First-principles data

Ti2NbMoN4 (P3m1), +1% uniaxial strain along [1-100], other dimensions held by SevenNet-l3i5 (machine-learned potential) → E(ε) − E(0) 1.483 meV per atom, tension-positive uniaxial stress 4.471 GPa
monoclinic GeSi3O8 (C2/m) by revPBE+D3(BJ) → theoretical minimum direct energy gap 3.727 eV
Y6InGaN8 (C2/m) by SevenNet-l3i5 (machine-learned potential) → V/N 14 A^3/atom
TiF2Br2 (Cmmm), -2% biaxial strain in the (010) plane by PBE+D3(BJ) → E(ε) − E(0) 11.29 meV per atom, average in-plane normal stress (+ tensile, − compressive) -3.455 GPa
hexagonal intermetallic AgLi3 (P6_3/mmc) by MACE-MPA-0 (machine-learned potential) → V/N 17 A^3/atom
CoI2 (P-3m1) by r2SCAN+rVV10 → magnetization M 0.9 μB/atom
trigonal AgRbGeF6 (P3m1), -0.8% uniaxial strain along [0001] by GGA-PBE → a 5.776 Å, c 5.310 Å, density ρ 4.113 g/cm3, avg. NN distance rNN 2.030 Å, minimum first-shell coordination distance d_min of Ge 1.831 Å, longest Ge bond length in the first coordination shell 1.845 Å
Ca2Mg4SbBi3 (P3m1) by r²SCAN → V/N 30 A^3/atom
orthorhombic tungsten chromium oxide (WCr3O8) (Cmmm), +1.6% biaxial strain in the (001) plane by GGA-PBEsol → a 6.433 Å, b lattice parameter 6.572 Å, c 5.783 Å, density ρ 6.354 g/cm3, avg. NN distance rNN 1.920 Å, minimum first-shell coordination distance d_min of Cr 1.899 Å
tetragonal intermetallic PdNiZn2 (P4/mmm), -0.8% uniaxial strain along [110] by GGA-PBE → V/N 13 A^3/atom
orthorhombic AlB5N6 (Amm2), at 2 GPa by rev-vdW-DF2 → theoretical electronic band gap 2.0 eV
orthorhombic Al5InSb2As4 (Pmm2) by GGA-PBEsol → me* 0.12 m₀